{"formula": "ZnInGaO4", "sg": "R3m", "case": "V on In's site, ordered model, charge +2, no free-carrier scattering, 1e20 defects/cm³, 300 K, relaxation-time approximation", "xc": "PBEsol (partly with r2SCAN force constants) + T-matrix and Boltzmann transport", "remark": "the same calculation in r2SCAN missed its lab check on dopants that give free carriers; the defect's scattering is probably a little low; the change in the bonds probably reaches beyond the atoms calculated; the real, disordered material conducts heat much less well", "phonon mean free path (below which 50% of the heat is carried) [nm]": 220}